DFT results

PbCd5SeTe5 [P3m1] | GGA-PBE | calculated minimum direct band gap 0.495 eV